Computed values

compound  symmetry  system  functional  remark  result
Ni2GeTe(0001) surface  R3m  slab: large  r2SCAN  -  meta-GGA (r2SCAN) adsorption energy for *F 0.71 eV
CuW2N3  P63/mmc  -  r2SCAN  -  formation energy per atom -0.41 eV/atom
AlRhO3  R3c  -  r2SCAN  -  formation energy ΔEcp relative to the most competing phases 45 meV/atom
CaBiO2Cl  Cmcm  -  r2SCAN+rVV10  -  magnetic moment per atom 0.00 μ_B/atom
SrCo2Ga5(010) surface  Immm  -  r2SCAN  -  r2SCAN molecular adsorption energy of N2 -0.67 eV
Rh2InGa(110) surface  Fm-3m  -  r2SCAN  on (110), next to Rh  dissociation barrier of adsorbed H2 (r2SCAN) 0.03 eV; r2SCAN saddle-point energy for H2 dissociation -0.50 eV; final-state energy for H2 dissociation onto adjacent sites (r2SCAN) -0.55 eV
SrBe3O4  P-62c  -  derived from r2SCAN, and from the RPA on the lowest face (on RPBE's orbitals, with r2SCAN's relaxation)  -  Griffith fracture toughness KIc from the RPA surface energy 0.65 MPa √m
Ni2ZrSi  P63/mmc  -  r2SCAN  the magnetic order is undecided  largest atom-resolved magnetic moment 0.11 μ_B; μ0M 0.05 T; abs((N_↑ − N_↓)/(N_↑ + N_↓)) at EF 38 %; magnetic energy difference ΔE = E_other − EFM (lowest-energy other order) 1 meV per magnetic atom
GaTi4O3  Cm  -  r2SCAN  -  crystallographic density Dx 5.42 g cm⁻³; formation energy ΔEcp relative to the most competing phases 223 meV/atom; cohesive energy per atom 5.79 eV/atom; density of states at the Fermi energy 0.33 per eV per atom
CdSc2Se4  Fd-3m  (311) surface  r2SCAN+rVV10  -  surface energy per unit area 0.74 J/m^2
Fe2W4O11Te2  Cmmm  -  r2SCAN  -  modulus of rigidity 65 GPa; elastic modulus 165 GPa
SnGeSe2  R3m  -  r2SCAN+rVV10  -  mean atomic volume 25.1 Å3/atom
Sr2ZrTiN4  P4mm  -  r2SCAN  -  crystallographic density Dx 4.89 g cm⁻³; formation energy ΔEcp relative to the most competing phases 8 meV/atom; cohesive energy per atom 5.72 eV/atom
Mg3Cu2(10-1) surface  C2/m  -  LDA  -  surface energy per unit area 0.98 J/m^2
CuCrO4(110) surface  Pnma  -  r2SCAN+U+rVV10  -  surface energy per unit area 0.60 J/m^2
Ti3Cr2Si3  P63/mcm  -  r2SCAN  -  magnetic moment per atom 0.00 μ_B/atom